Ru (P6$_3$/mmc, #194), (0001) cleavage through a layer of substitutional Pd on Ru sites, 3.95 Pd atoms/nm² (1 per 4 primitive surface cells), charge-neutral supercell, cleaved between atomic layers 2.13 Å apart by r2SCAN+rVV10 on r2SCAN geometries (remark: not checked against measurements) -> relaxed work of separation (both faces together) 5.94 J/m²
NiSi2 (Fm-3m), cleavage on the (100) plane, fluorite-type structure, cut between atomic planes 1.35 Å apart, with Si outermost on one side and Ni on the other by r²SCAN (remark: not checked against measurements) -> relaxed work of separation (both faces together, in the 1×1 cell) 3.50 J/m², rigid work of separation (both faces together, unrelaxed) 3.94 J/m², peak traction (in rigid separation) 26.6 GPa, opening at the peak traction 0.53 Å, rigid work of separation per broken bond 0.59 eV
BP (F$\bar{4}$3m, #216), (111) cleavage, separation between atomic layers spaced 1.96 Å, B and P exposed on the two fracture faces respectively, in-plane cell 3.21 × 5.55 Å with reconstruction by r²SCAN (remark: not checked against measurements; may depend on the slab's thickness) -> relaxed work of separation (both faces together, for the lowest structure found in r2SCAN) 4.74 J/m²
Re (P63/mmc), cleavage on the (0001) plane, cut between atomic planes 2.23 Å apart by r²SCAN (remark: not checked against measurements; in r2SCAN the structure is unstable, or nearly so, even before it's strained; may depend on the slab's thickness) -> relaxed work of separation (both faces together, in the 1×1 cell) 5.62 J/m²
Cu$_3$Sn (Pmmn, #59), (001) cleavage, Strukturbericht D0_a, cell axes ordered b < c < a, separation between atomic layers spaced 1.51 Å, both fracture surfaces Sn-terminated by PBEsol on rescaled r2SCAN geometries (remark: not checked against measurements) -> relaxed work of separation (both faces together, in the 1×1 cell) 1.934 J/m², rigid work of separation (both faces together, unrelaxed) 2.01 J/m², peak traction (in rigid separation, estimated at r2SCAN's peak opening) 13.2 GPa
HfO2 (Pca21), cleavage on the (010) plane, polar orthorhombic structure, axes b < c < a, cut between atomic planes 0.71 Å apart, with O outermost on both sides by PBEsol on rescaled r2SCAN geometries (remark: not checked against measurements) -> relaxed work of separation (both faces together, in the 1×1 cell) 3.84 J/m², rigid work of separation (both faces together, unrelaxed) 5.48 J/m², peak traction (in rigid separation, estimated at r2SCAN's peak opening) 44.8 GPa
Ir$_3$Ta (Pm$\bar{3}$m, #221), (100) cleavage, Cu₃Au-type, interplanar spacing 1.95 Å at the cut, Ir/Ta mixed layer exposed on one fracture surface, Ir layer on the other by PBEsol on rescaled r2SCAN geometries (remark: not checked against measurements) -> relaxed work of separation (both faces together, in the 1×1 cell) 7.36 J/m², rigid work of separation (both faces together, unrelaxed) 7.64 J/m², peak traction (in rigid separation, estimated at r2SCAN's peak opening) 51.4 GPa
BeO (P63mc), cleavage on the (0001) plane, wurtzite structure, cut between atomic planes 1.65 Å apart, with Be outermost on one side and O on the other by r²SCAN (remark: not checked against measurements; may depend on the slab's thickness) -> relaxed work of separation (both faces together, in the 1×1 cell) 9.01 J/m², rigid work of separation (both faces together, unrelaxed) 9.83 J/m², rigid work of separation per broken bond 3.86 eV
Sb (R$\bar{3}$m, #166), (0001) cleavage, A7-type, interlayer spacing of 2.37 Å at the cleavage plane by r²SCAN (remark: not checked against measurements) -> relaxed work of separation (both faces together, in the 1×1 cell) 0.298 J/m², rigid work of separation (both faces together, unrelaxed) 0.298 J/m², peak traction (in rigid separation) 1.53 GPa, opening at the peak traction 0.6 Å, rigid work of separation per broken bond 0.10 eV
Si (P6$_3$/mmc, #194), (10$\bar{1}$0) cleavage, lonsdaleite structure, fracture between atomic layers separated by 2.21 Å by r²SCAN (remark: not checked against measurements) -> relaxed work of separation (both faces together, in the 1×1 cell) 2.66 J/m², rigid work of separation (both faces together, unrelaxed) 3.09 J/m², peak traction (in rigid separation) 23.5 GPa, opening at the peak traction 0.6 Å, rigid work of separation per broken bond 2.34 eV
Cu (Fm-3m), cleavage through a sheet of Ta on Cu sites in the (100) plane, 3.92 Ta per nm² or 1 per 4 primitive cells of the plane, neutral cell, cut between atomic planes 1.79 Å apart by PBEsol on rescaled r2SCAN geometries (remark: not checked against measurements) -> relaxed work of separation (both faces together) 3.98 J/m²
Ir (Fm$\bar{3}$m, #225), (111) cleavage through a layer of substitutional Hf on Ir sites, 3.91 Hf atoms/nm² (1 per 4 primitive surface cells), charge-neutral supercell, cleaved between atomic layers 2.22 Å apart by r²SCAN (remark: not checked against measurements) -> relaxed work of separation (both faces together) 5.00 J/m²